Computed values

Q: What does DFT-PBE give for Sr₃Ni₄Ga₄ [I-43m]?
A: The magnetic moment is 0.00 μ_B/atom.

Task: estimate the DFT-PBE result for BaCuB₂O₅ [C2] (+3% biaxial strain parallel to (001)).
Answer: magnetic moment 0.11 μ_B/atom

Q: What does DFT-PBE give for As2TaOsO8 [I-4]?
A: The magnetic moment is 0.06 μ_B/atom.

Task: estimate the LAK result for NaLiMn2Te4 [Pm].
Answer: magnetic moment 1.00 μ_B/atom

Q: What does DFT-r2SCAN give for Cu₄MnF₇ [F-43m]?
A: The magnetic moment is 0.33 μ_B/atom.

Task: estimate the PBE+U result for GdCo₉Ge₂ [I4₁/amd].
Answer: magnetic moment 0.25 μ_B/atom

Task: estimate the DFT-PBEsol result for LiFeF₃ [P2₁3].
Answer: magnetic moment 0.80 μ_B/atom

Q: What does DFT-PBE give for Sr₂SbVO₆ [Pm] (remark: doubtful: the k-mesh, or the interpolation on it, may be too coarse)?
A: The magnetic moment is 0.07 μ_B/atom.

Task: estimate the DFT (LDA) result for Ba2LaFe3O9 [P-3m1] (+1% uniaxial strain along [11-20]).
Answer: magnetic moment 0.63 μ_B/atom

Task: estimate the PBE+U result for RbMnB₃F₁₂ [Cm].
Answer: magnetic moment 0.29 μ_B/atom

Task: estimate the RPBE result for Al₃NiN [Pm-3m] (with the lattice vectors of Fe₃NiN).
Answer: magnetic moment 0.00 μ_B/atom

Task: estimate the WC result for V₂O₂Se [I4₁md] (at p = 4.5 GPa).
Answer: magnetic moment 0.00 μ_B/atom

Q: What does RPBE give for Co₃Cu₃Sn₂ [Amm2]?
A: The magnetic moment is 0.33 μ_B/atom.

Q: What does vdW-DF-cx give for Cr₃Fe₃Sn₂ [P-6m2] (+1% [0001] uniaxial strain)?
A: The magnetic moment is 0.88 μ_B/atom.

Q: What does DFT-PBEsol give for pyrolusite (MnO₂) (remark: not the ground state)?
A: The magnetic moment is 1.00 μ_B/atom.

Task: estimate the revPBE result for CuSO₄ [F-43m].
Answer: magnetic moment 0.16 μ_B/atom